DFT results

At the RPBE on r²SCAN geometries level, Al migration by the vacancy mechanism in Ta2C in P-3m1 (on Ta's site, paired with a vacancy of Ta, rich limits set by the pure elements or spontaneous vacancies, ignoring other compounds) (remark: the same calculation in r2SCAN missed its lab check; diffusion in real samples may be far faster) shows an activation energy of diffusion with equilibrium vacancies (Ta-rich) of 7.91 eV and an activation energy of diffusion with equilibrium vacancies (C-rich) of 6.92 eV.
According to PBEsol, magnesium hopping between interstitial positions in cubic boron arsenide (path: the lowest for long-range travel, charge +2) (remark: not checked against measurements) has a migration barrier of 2.02 eV, a migration volume (positive if pressure raises the barrier) of 3.8 Å³, a slope of the migration barrier with tensile biaxial strain in the (001) plane of -49 meV/%, a slope of the migration barrier with tensile strain under uniaxial stress along [110] (minimum over orientations) of -70 meV/% and a slope of the migration barrier with tensile strain under uniaxial stress along [110] (maximum over orientations) of 22 meV/%.
According to HISS, an O vacancy with added N near the interface of amorphous Al2O3 on amorphous InGaZnO4 (5.1 Å into the amorphous Al2O3 from interface 2) (remark: one site in one model; includes a wider rearrangement of the stack; the same calculation in HSE06 missed its lab check) has a transition level above valence band of amorphous InGaZnO4 (+2/+1) of 2.79 eV, a transition level above valence band of amorphous InGaZnO4 (+2/0) of 2.69 eV and a transition level above valence band of amorphous InGaZnO4 (+1/0) of 2.59 eV.
At the HSE06 level, oxygen vacancy (V_O) in low-density amorphous InGaZnO4 (ρ = 4.75 g/cm³) (168-atom sample no. 2) (remark: a learned potential made the glass; not checked against measurements; the RPA puts such levels lower in energy) shows a transition level below conduction band (+2/0, between each charge's most stable site) of 0.23 eV.
According to rev-vdW-DF2, CHOH on Si-terminated TaSi2(10-12) (remark: the surface itself rearranges) has a net Bader charge on the adsorbate of -1.13 e, a work function change on adsorption (one adsorbate per 1.53 nm²) of -0.16 eV and a highest harmonic wavenumber of the adsorbate of 3156 cm-1.
According to transition-state theory on rev-vdW-DF2//r²SCAN+rVV10, the reaction benzaldehyde → C7H5O* + H* (by C-H scission) on clean Ru(0001) surface (1.01 nm² cell, gas at 10 Pa) (remark: this method missed its lab check on sticking probabilities; assumes that the H is carried off) has a log10 of the net rate per site in s⁻¹, ignoring competing reactions (150 °C) of 4.4, a log10 of the net rate per site in s⁻¹, ignoring competing reactions (250 °C) of 4.3, a log10 of the net rate per site in s⁻¹, ignoring competing reactions (350 °C) of 4.3 and a log10 of the net rate per site in s⁻¹, ignoring competing reactions (450 °C) of 4.3.
At the PBEsol on r²SCAN+rVV10 geometries level, perovskite SrTiO3 with 1 Al for Ti and 1 F for O in 8 formula units (lowest arrangement found, stress-free, space group P1, pseudocubic axes a ≤ b ≤ c) (remark: not checked against measurements; its symmetry isn't settled) shows a mean Born effective charge of Al along a of 4.14 e, a mean Born effective charge of Al along b of 4.14 e, a mean Born effective charge of Al along c of 3.41 e, a mean Born effective charge of O along a of -3.10 e, a mean Born effective charge of O along b of -3.10 e and a mean Born effective charge of O along c of -2.97 e.
According to r²SCAN-D4//ωB97X-D3(BJ), the gas-phase reaction e + OsCl → Os⁺ + Cl + 2e (remark: not checked against measurements; includes a large, rough spin-orbit shift) has a thermochemical threshold energy at 0 K of 12.19 eV.
At the ωB97M(2) with measured sublimation enthalpies and rev-vdW-DF2's formation energy of the solid level, the reaction NbH3Cp2(g) + 4/3 Si3H8(g) → NbSi2(s) + 2 cyclo[CH(SiH3)CHCHCHCH](g) + 23/6 H2(g) (remark: the same calculation in ωB97M-V missed its lab check) shows a reaction enthalpy at 298 K of -1.30 eV.
According to r²SCAN+rVV10, Pd lattice-matched in-plane to an Cu(111) substrate (2 monolayers) has a work function of 5.49 eV, a shortest distance from the first layer to substrate Cu of 2.64 Å, a Bader charge per atom of the first layer of -0.07 e, a magnitude of the top layer's Hirshfeld spin moment per atom of 0.00 μB and a top layer's d-band centre relative to the Fermi level of -2.31 eV.
According to ωB97M-V/SMD//B3LYP-D4 with no outer waters, the aqueous-phase complexation reaction Ti(OH)4(H2O)2 + C4H7NO4 ⇌ Ti(C4H6NO4)(OH)3(H2O) + 2 H2O (ligand, in any protonation state: L-aspartate) (remark: not checked against measurements, and ωB97M-V/SMD's mean absolute error on binding constants is 8.1 log units) has a log10 of the equilibrium constant at 25 °C of 7.3 and a standard Gibbs energy of reaction at 25 °C of -41.6 kJ/mol.
According to LDA, Si-substituted Hf0.5Zr0.5O2 with the tetragonal P42/nmc structure and an Si cation fraction of 6.25% (clamped to the polar phase's (001) plane at -1% biaxial strain, in its own lowest orientation, one quasi-random Hf15Zr15Si2O64 cell) (remark: not checked against measurements; the tetragonal cell is distorted, and is tetragonal only on average) has a shortest edge of the pseudocubic cell of 4.929 Å, a middle edge of the pseudocubic cell of 5.024 Å and a longest edge of the pseudocubic cell of 5.174 Å.
At the HSE06 level, polar o-HfO2 with 12.5% of the cations replaced by Ce (stress-free, one quasi-random Hf28Ce4O64 cell) (remark: not checked against measurements) shows a calculated band gap (counting any defect levels) of 4.0 eV.
At the PBEsol ΔSCF on r²SCAN+rVV10 geometries level, a Cl atom (no bond to the surface; accepting 2 H bonds from N) of reacted Cl2 (split into Cl (on Si) and Cl (with no bond to the surface)) on (NH2 + H)/Si(100)-(2×1) (one pair per dimer, all NH2 on one side of the row) (coverage 0.85 per nm²) (remark: other products may be lower) shows a core-level Cl 2p3/2 binding energy (from the vacuum level of the adsorbate-free surface, calibrated to one measured line) of 201.08 eV.
At the ωB97M-V//ωB97X-D3(BJ) level, the gas-phase dissociative electron attachment e⁻ + AsO2I → AsO2⁻ + I (remark: not checked against measurements) shows a thermochemical threshold energy at 0 K of -2.15 eV.
At the HSE06 level, H on P's site in zinc-blende BP in F-43m (neutral, H relaxed off the site) (remark: from a small supercell, whose images affect the defect strongly) shows a distance from H to B (the nearest B among the neighbors of H and of its starting site) of 1.18 Å, a stretching force constant between H and B (the nearest B among the neighbors of H and of its starting site) of 22.8 eV/Å², a distance from H to P (the 3 nearest P among the neighbors of H and of its starting site) of 2.53 Å, a stretching force constant between H and P (the 3 nearest P among the neighbors of H and of its starting site) of 1.3 eV/Å², a distance from H to B (the 2nd to 4th nearest B among the neighbors of H and of its starting site) of 2.55 Å and a stretching force constant between H and B (the 2nd to 4th nearest B among the neighbors of H and of its starting site) of 0.5 eV/Å².
At the PBEsol level, the solute Sn on the (111) surface of Cu in Fm-3m (unreconstructed, with the B step (close-packed, with a triangular microfacet), on the vicinal (332) surface with terraces 11.7 Å wide, one Sn per 7.6 Å of step, with Sn in place of a top-layer Cu atom in the terrace's middle) (remark: converged only to about 0.04 eV) shows a change in the work function from the clean surface's of -0.06 eV.
According to r2SCAN, a Ga atom (with a share of the trapped electrons; neighbours O at 1.87, 1.91 and 1.92 Å; nearest metal In at 2.66 Å; 1.61 Å from the defect) at an O vacancy (charge 0; the missing O was bonded to 3 In and 1 Ga; nearest metals Ga at 1.6 Å, In at 1.8 Å, In at 2.4 Å, In at 2.7 Å and In at 3.4 Å) in a-In–Ga–Zn–O with cation ratio In:Ga:Zn = 3:1:1 (remark: a learned potential made the glass) has a gain of s electrons in the atom's sphere (relative to the same atom without the defect) of 0.12.
According to transition-state theory on r²SCAN+rVV10, MoCl5 adsorbed on a full inhibitor layer of aniline (bound by aniline → C6H6N* + ½ H2; 3.4 per nm²), less one molecule per cell, on bare WC(0001), ending in W (0.88 nm² cell, gas at 10 Pa) (remark: not checked against measurements; with estimated vibrations) has a log10 of the equilibrium fractional coverage by the intact molecule, ignoring reactions (400 °C) of 0.0.
According to r²SCAN+rVV10//rev-vdW-DF2, the N2 adsorbate on the Al/Co-terminated CoAl(110) facet (remark: the same calculation in rev-vdW-DF2 missed its lab check on binding energies; the slab's lower magnetic state isn't used) has a harmonic free energy of adsorption at 10 Pa (200 °C) of 0.06 eV, a harmonic free energy of adsorption at 10 Pa (300 °C) of 0.29 eV and a harmonic free energy of adsorption at 10 Pa (400 °C) of 0.51 eV.
At the scalar-relativistic Hartree-Fock level, an isolated pair of neutral C and Te atoms (lowest electronic state found, relative to the separate atoms) (remark: not checked against measurements) shows an interaction energy (1.6 Å apart) of 0.592 eV and an interaction energy (1.8 Å apart) of -1.440 eV.
At the rev-vdW-DF2//r²SCAN+rVV10 level, the reaction Sn* + 4 F* + Hhfac(g) → Sn vacancy + SnF3(hfac)(g) + HF(g) at a top Sn atom (originally bonded to 6 F) on SnF4 (001) (1.65 nm² cell) (remark: r2SCAN+rVV10 missed its lab check on which materials etch) shows an overall reaction energy per atom removed of 3.19 eV.
According to r²SCAN + Boltzmann transport with a constant mean free path, L10 HgPt (r2SCAN structure) (remark: not checked against measurements) has a transverse orbital magnetoresistance Δρ/ρ (averaged over three axes, with field times mean free path at 100 T nm) of 0.45 %, a transverse orbital magnetoresistance Δρ/ρ (averaged over three axes, with field times mean free path at 1000 T nm) of 16 %, a longitudinal orbital magnetoresistance Δρ/ρ (averaged over three axes, with field times mean free path at 100 T nm) of 0.095 % and a longitudinal orbital magnetoresistance Δρ/ρ (averaged over three axes, with field times mean free path at 1000 T nm) of 1.8 %.
According to CCSD(T)//ωB97X-D3(BJ), the polar dissociation of an isolated SnH2Cl2 molecule to SnH2Cl⁺ and Cl⁻ by electron impact (remark: not checked against measurements) has a thermochemical threshold energy at 0 K of 8.22 eV.
According to transition-state theory on rev-vdW-DF2//r²SCAN+rVV10, TiI4 adsorbed on non-crystalline SiO2 with 4.1 surface OH groups per square nanometer (1.45 nm² cell) (remark: not checked against measurements; one patch of a glass that a learned potential made; the slab has a lower form) has a log10 of the rate constant of molecular desorption in s⁻¹ (150 °C) of 12.5.
At the r2SCAN level, a Ga atom (bonded to 5 O; to 4 O without the defect; 3.29 Å from the defect) at interstitial H (charge -1; as a hydroxyl; nearest metals In at 2.6 Å, Ga at 2.6 Å, In at 2.6 Å, Ga at 2.9 Å and Ga at 3.3 Å) in a-In–Ga–Zn–O with cation ratio In:Ga:Zn = 1:2:1 (remark: not checked against measurements; a learned potential made the glass; metals trap two of the electrons, and in HSE06 such forms are almost never as stable as charge +1; includes a lasting rearrangement of the glass; without the cell's charged background, about 0.2 eV higher per unit of positive charge; with the core hole its sign may differ) shows an initial-state Ga 1s binding-energy shift (relative to its element's mean in the defect-free film) of 0.10 eV and an initial-state Ga 1s binding-energy shift (relative to the same atom without the defect) of -0.19 eV.
At the transition-state theory on rev-vdW-DF2//r²SCAN+rVV10 level, the reaction triazole → C2H2N3* + H* (by N-H scission, opening one of the surface's Si-N bonds; triazole = 1,2,4-triazole) on amorphous Si3N4 with 4.3 NH2 and 4.3 NH per nm² (1.16 nm² cell, gas at 10 Pa) (remark: this method missed its lab check on sticking probabilities; a lower path may exist; an unconfirmed saddle; its edge-sharing tetrahedra may be unusually reactive; one patch of a glass that a learned potential made; the slab has a lower form; with estimated vibrations) shows a Arrhenius activation energy of the reaction from the adsorbed state (250 °C) of 0.86 eV, a log10 of the rate constant of the reaction from the adsorbed state in s⁻¹ (250 °C) of 4.1, a log10 of the reverse rate constant in s⁻¹ (250 °C) of 6.3 and a log10 of the forward rate per site in s⁻¹, ignoring the reverse reaction (250 °C) of 0.2.
According to r2SCAN, the symmetric [1-10] tilt boundary Σ19 (116) with N solute in its core in body-centred cubic Mo (interstitial, 1.63 solute atoms per nm²) has a shortest N-Mo distance of 2.08 Å, a Bader charge of the N solute of -1.50 e and an expansion normal to the boundary, relative to the clean one of 0.01 Å.
At the rev-vdW-DF2 level, CHOH(ads) → CH(ads) + OH(ads) on Si-terminated t-WSi2(112) (remark: this method missed its lab check; the surface itself rearranges) shows an activation barrier from the adsorbed reactant of 0.53 eV.
According to scalar-relativistic r²SCAN, a neutral Ne atom interacting with a neutral Bi atom in vacuum (lowest electronic state found, head-on collision, by centre-of-mass energy) (remark: not checked against measurements; lacks spin-orbit coupling, which matters here) has a distance of closest approach (at 1 eV) of 2.333 Å, a distance of closest approach (at 3 eV) of 1.975 Å, a distance of closest approach (at 10 eV) of 1.577 Å, a distance of closest approach (at 30 eV) of 1.300 Å and a distance of closest approach (at 100 eV) of 1.025 Å.
According to RPBE, near-interface oxygen vacancy in a-ZrO2/a-SiO2 (1.2 Å into the amorphous ZrO2 from interface 1, total charge 0, reaction: the O vacancy + H2 → 2 H on its cations) (remark: one path at one site in one model; the bonds that change differ from those named; the H2 is bound to the site; may include a change elsewhere in the stack; not checked against measurements) has a forward barrier of 0.15 eV, a reverse barrier of 1.57 eV and a reaction energy (final less initial state) of -1.42 eV.
At the PBE0-D3(BJ)//ωB97X-D3(BJ) level, the gas-phase ion-pair formation e⁻ + iPr → CMe2⁺ + H⁻ + e⁻ (parent molecule: isopropyl radical) (remark: not checked against measurements) shows a thermochemical threshold energy at 0 K of 11.22 eV.